DFT results

Crystal	Symmetry	System	Theory	Remark	Result
Si2Zr	Fddd	under biaxial strain of -1.5% in the (001) plane	DFT-PBEsol	-	DOS within ~0.2 eV of EF 0.335 states/eV per atom; energy relative to the unstrained structure 7.559 meV atom⁻¹; avg. in-plane stress (+ = tension) -5.281 GPa
AlAsGaSb	P3m1	-	GW (G0W0@PBE)	-	calculated bandgap energy 0.78 eV
Ba2HfO6Zr	P4/mmm	-	DFT (r2SCAN)	-	volume per atom 14.7 A^3/atom
YGaN2	R-3m	-	PET-OMat-S (machine-learned potential)	without LO-TO splitting	highest phonon wavenumber at q = 0 (without LO–TO splitting) 558 cm^-1
CCsNS	Pnma	+1.2% [010]/[001] shear strain	r2SCAN+rVV10	-	orientationally averaged effective hole mass (harmonic average) 4.030 m_e
BiLaO6Ti2	P4/mmm	at 12 GPa	LAK	-	volume per atom 12.1 A^3/atom
RuFe3Sn4	R3	-	DFT (LDA)	-	formation energy from the elements 0.06 eV/atom
GeHfN4Si	Cm	+2.4% biaxial strain in (001), no Poisson relaxation	PET-OMAD-S+D3(BJ) (machine-learned potential)	-	energy relative to the unstrained structure 20.25 meV atom⁻¹; avg. in-plane stress (+ = tension) 12.21 GPa